Computed values

compound & case & method & remark & result \\
\hline
amorphous InGaZnO$_4$ with 6.9 OH/nm² & band of the bend of OH bonded to Ga and In (the lower in wavenumber of 2 such; one mode per cell) at the reacting site before the step O-H* + Si(OEt)4 → O-Si(OEt)3* + EtOH, 1.2 nm² cell & DFT-PBEsol & such values missed their lab check in r2SCAN+rVV10; one small patch, and a learned potential made the glass; less sure, as it couples to atoms that were held & harmonic wavenumber 405 cm-1 \\
ZnO:Co (8.33 cat%), layered hexagonal structure with the layers fixed flat & stress-free, one quasi-random Zn44Co4O48 cell & DFT-PBEsol & not checked against measurements; a structure has almost no gap, so the k-mesh may be too coarse & energy relative to the wurtzite phase 121.4 meV per formula unit \\
As dangling bond (backed by two Ga) with Se in place of the As near the interface of Al2O3 on As-terminated GaAs(001) & 0.7 Å into the GaAs from interface 1, the upper As-terminated (001) face of GaAs against Al2O3 & HISS & one site in one model; the same calculation in HSE06 missed its lab check & transition level above valence band of GaAs (+2/0) 0.05 eV \\
amorphous 2:1:1 indium-gallium-zinc oxide & O atom (bonded to 1 Ga and 2 Zn; to 2 Ga and 2 Zn without the defect; 2.79 Å from the defect) at an O vacancy (charge 0; the missing O was bonded to 1 In, 2 Ga and 1 Zn; nearest metals Ga at 1.6 Å, Ga at 1.6 Å, In at 2.2 Å, Zn at 2.4 Å and In at 3.7 Å) & HSE06 on r2SCAN geometries & such values missed their lab check; a learned potential made the glass & quadrupole coupling C_Q of ¹⁷O -3.72 MHz \\
transition state for F diffusion into Si-terminated PtSi(011) & axes b < a < c, the most weakly bound atom of an adsorbed layer of 5.1 F atoms/nm² (4 per cell), with the others left on the surface, between its most stable site up to 2.37 Å deep and that 2.37 to 4.73 Å deep & rev-vdW-DF2 & - & vibrational frequency of F in the fixed host (lower of two modes across the path) 241 cm⁻¹; vibrational frequency of F in the fixed host (higher of two modes across the path) 548 cm⁻¹ \\
hydroxylated wurtzite ZnO(10-10) with 3.0 terminal OH, 3.0 bridging OH and 3.0 H$_2$O per nm² & Zr atom (in Cl3Zr; bonded to 3 Cl, and to 3 O of the surface) of the adsorbed product of the step O-H* + ZrCl4 → O-ZrCl3* + HCl, coverage 0.75 per nm² & r2SCAN ΔSCF on r2SCAN+rVV10 geometries & not checked against measurements; the product may have lower forms; less sure for a transition metal in a compound & initial-state part of the Zr 3d5/2 shift (relative to Zr bonded to 4 Cl in gaseous ZrCl4) -1.30 eV \\
aqueous conversion of [TiCl2(OH)2(H2O)2]⁻ (distorted octahedral, doublet) to [TiCl2(OH)2(H2O)]⁻ (trigonal bipyramidal, doublet) & balanced by liquid water & LC-ωPBE-D3(BJ)/SMD//B3LYP-D4 with no outer waters & not checked against measurements & standard Gibbs energy change at 25 °C -4.1 kJ/mol \\
Zr at the Σ13 (510)[001] symmetric tilt grain boundary in bcc Mo & one solute atom per 0.76 nm² & DFT-r2SCAN & only its sign was checked against measurements & Rice-Wang change in the work of separation per solute atom (negative if embrittling) (solute at its most stable site on either fracture surface) -0.06 eV; change in the work of separation per area (solute at its most stable site on either fracture surface) -0.01 J/m² \\
bare TiN(111), ending in Ti & surface Ti atom (bonded to 3 N, and to O and Ru of the adsorbate; 0.2 Å above the adsorbate-free surface's top heavy atom) beside reacted RuO4 (split into Ru (on Ti) and 4 × O (on Ti)), coverage 1.08 per nm² & PBEsol ΔSCF on r2SCAN+rVV10 geometries & its lab check passed, but had no case like this; other products may be lower & core-level Ti 2p3/2 binding-energy shift (relative to the substrate's own line) -0.13 eV \\
non-crystalline Ga-Zn oxide of metal composition Ga:Zn = 1:2 & O atom (bonded to 1 Ga and 2 Zn; 2.90 Å from the defect) at interstitial H (charge +1; as a hydroxyl; nearest metals Zn at 2.2 Å, Ga at 2.5 Å, Zn at 2.5 Å, Zn at 2.9 Å and Ga at 3.0 Å) & DFT-r2SCAN & such values missed their lab check; a learned potential made the glass & quadrupole coupling C_Q of ¹⁷O 4.45 MHz; field-gradient asymmetry η 0.63 \\
defect complex of N_O and F near the interface of amorphous HfO$_2$ on amorphous In$_2$O$_3$ & 2.3 Å into the amorphous In2O3 from interface 1 & HISS & one site in one model; includes a wider rearrangement of the stack; its depth differs with its charge; not checked against measurements & binding energy (positive if bound) relative to a free F atom (charge +5 before and after) 4.22 eV \\
bare (101) surface of anatase TiO$_2$ & C atom (bonded to 3 H and C; one of 3 alike) of intact adsorbed GaEt3, coverage 0.86 per nm² & PBEsol ΔSCF on r2SCAN+rVV10 geometries & its lab check passed, but had no case like this & core-level C 1s binding energy (from the vacuum level of the adsorbate-free surface, calibrated to one measured line) 289.49 eV \\
unpassivated Ta(110) surface & reaction CoCp(CO)2 → Co(C5H5)(CO)* + CO* (dissociative adsorption), 1.23 nm² cell & transition-state theory on r2SCAN+rVV10 & this method missed its lab check on barriers; a structure isn't fully relaxed & log10 of the rate constant of crossing the barrier in s⁻¹ (from the adsorbed state, 100 °C) 7.4; log10 of the rate constant of crossing the barrier in s⁻¹ (from the adsorbed state, 200 °C) 8.6; log10 of the rate constant of crossing the barrier in s⁻¹ (from the adsorbed state, 300 °C) 9.4; log10 of the rate constant of crossing the barrier in s⁻¹ (from the adsorbed state, 400 °C) 10.0 \\
Si & Ge$_\text{Si}$–F$_\text{i}$ center, net spin 1 μB at charge 0 and 0 μB at charge -1, in a metastable form at charge 0 & HSE06 + one-dimensional multiphonon theory & one charge is never the lowest (negative U); the pair isn't bound at some charges; other routes probably dominate; such values missed their lab check badly, and real capture can be far faster & direct multiphonon capture cross-section at 300 K (electron capture at charge 0) 2.1e-24 cm²; direct multiphonon capture cross-section at 450 K (electron capture at charge 0) 4.7e-23 cm²; direct multiphonon capture coefficient at 300 K (electron capture at charge 0) 4.3e-17 cm³/s; activation energy of the capture cross-section near 300 K (electron capture at charge 0) 0.19 eV \\
MoI$_4$* → MoI$_3$* + I* on Mo-precovered, Si-terminated tetragonal MoSi$_2$(112) (19.4 Mo/nm²) & 1.24 nm² cell & harmonic transition-state theory on rev-vdW-DF2 & this method missed its lab check on clean surfaces' barriers; the surface itself rearranges; the layer rearranges into a lower form than its reference; an adsorbed state may be short-lived; it may split as it lands; the barrier may be too high, as the path starts above the reactants' lowest state; only an estimate, as no saddle converged; may be too fast, as any rise to the separated fragments isn't counted; further bonds break past the saddle & log10 of the forward rate constant in s⁻¹ (200 °C) 7.7; log10 of the forward rate constant in s⁻¹ (300 °C) 8.6; log10 of the forward rate constant in s⁻¹ (400 °C) 9.2 \\
amorphous SiO$_2$ with a free OH density of 1.4 nm⁻² & etch step (*O)Si(OH)3 + H2O(g) → *OH + Si(OH)4(g) (H2O breaking the last Si-O back bond; once the site has reacted with 2 H2O), at the Si that starts bonded to O at 1.61, O at 1.63, O at 1.63 and O at 1.63 Å, whose 1.63 Å bond breaks, 1.45 nm² cell & r2SCAN+rVV10 & this method missed its lab check on barriers; one patch of a glass that a learned potential made; one site of one small amorphous model; the reference surface relaxed to a lower form; the surface is metastable, as it has a lower form & activation barrier (from the adsorbed state) 1.49 eV; transition-state energy (relative to the separated reactants) 0.80 eV; reverse barrier (from the adsorbed products) 1.08 eV; overall barrier (largest rise from any state to a later one, desorption included) 1.68 eV \\